| crystal | space group | case | method | remark | result |
|---|---|---|---|---|---|
| tetragonal Sn5SSe3Te | I4mm, #107 | - | HSE06 hybrid DFT | - | volume 28 Å³ per atom |
| monoclinic SrCaPd2Al4Si2 | C2, #5 | - | r2SCAN meta-GGA | - | volume 19 Å³ per atom |
| Y4IrTe3 | I4/mmm | - | OFR2 | - | density of states within about 0.4 eV of the Fermi level 0.746 states/eV per atom |
| IrCoZnGa | F-43m | - | PET-OMat-S (machine-learned potential) | - | shear modulus (Hill average) 74.68 GPa; Young's modulus (Hill average) 197.6 GPa; elastic constant C11 254.6 GPa; elastic constant C12 151.7 GPa; elastic constant C44 95.85 GPa; Poisson's ratio (Hill average) 0.323 |
| orthorhombic CuAg3V4O12 | Immm, #71 | (001) plane strained biaxially by +3%, remaining dimensions unchanged | r2SCAN meta-GGA | doubtful: the average over energy may be far from the value at the Fermi level itself, and can even change the other way | density of states within about 0.4 eV of the Fermi level 0.375 states/eV per atom |
| tetragonal Au8Ag | I4/mmm, #139 | +1% [110] uniaxial strain | DFT (PBEsol) | - | volume 17 Å³ per atom |
| Co2Pt7 | Fmmm | - | PET-OMat-S (machine-learned potential) | without LO-TO splitting | highest zone-center phonon frequency 207 cm⁻¹ |
| hexagonal Hf4AlC2Se | P-6m2, #187 | biaxially strained by +0.75% in the (0001) plane | optB86b-vdW | - | theoretical band gap 0.0 eV |
| Sc2CuGeO5 | P3m1 | - | r2SCAN+rVV10 | - | net magnetic moment 0.1 μB per atom |
| tetragonal LaPdIn4Ga2 | P4/mmm, #123 | - | DFT (PBEsol) | - | formation energy -0.5 eV per atom |
| hexagonal YRu3AlSn | P6/mmm, #191 | - | DFT-LDA | - | density of states within about 0.4 eV of the Fermi level 1.119 states/eV per atom; energy relative to the P-6m2 order 0.031 meV/atom |
| orthorhombic cobalt phosphosulfide | Pmn21, #31 | - | r2SCAN meta-GGA | - | mean electron effective mass 0.73 electron masses |
| Hg2Ge2PAs3 | P1 | - | SevenNet-l3i5 (machine-learned potential) | - | transverse speed of sound in a polycrystal 1.693 km/s; elastic Debye temperature 192.1 K |
| tetragonal Hg2SiTe4 | I-42m, #121 | - | DFT (PBEsol) | - | elastic Debye temperature 141.7 K |
| monoclinic Nb5Pt | C2/m, #12 | - | DFT (PBEsol) | - | density 10.69 g/cm³; mean distance to the nearest neighbour 2.790 Å; lattice constant a 10.10 Å; lattice constant b 3.355 Å; lattice constant c 6.369 Å; β of the conventional cell 108.3 ° |
| Sc2In2GaN5 | R3m | at 10 GPa | SCAN | - | mean electron effective mass 0.53 electron masses |
| orthorhombic ordered ZrS0.5Se1.5 | Pmm2, #25 | - | rVV10 | - | volume 25 Å³ per atom |
| cubic Ag7Cd | Fm-3m, #225 | - | SevenNet-0 (machine-learned potential) | - | bulk modulus 87 GPa |
| orthorhombic IrGe | Pnma, #62 | applied [100]–[001] shear of +5.4% | SevenNet-0 (machine-learned potential) | - | energy relative to the unstrained cell 6.351 meV/atom; shear stress 2.417 GPa |
| CuCoCl3I | P1 | - | DFT-LDA | doubtful: it includes the strain energy of another functional's geometry | formation energy -0.6 eV per atom |
| tetragonal ordered Hf0.75Zr0.25O2 | P-4m2, #115 | - | DFT (PBEsol) | - | mean electron effective mass 0.93 electron masses |
| tetragonal Li2PbSnS2Se2 | P-42m, #111 | P2 atomic arrangement with 67% mixed pairs | r2SCAN meta-GGA | - | hole mass (harmonic mean over directions) 0.580 m_e; energy relative to the C2 order 9.469 meV/atom |
| monoclinic VSeS | Pm, #6 | in the ferromagnetic phase | HSE06+D3(BJ) | - | net magnetic moment 0.4 μB per atom |
| monoclinic In2ZrSe3 | P21/m, #11 | biaxially strained by +1.2% in the (010) plane | HSE06 hybrid DFT | - | theoretical smallest direct gap 0.402 eV |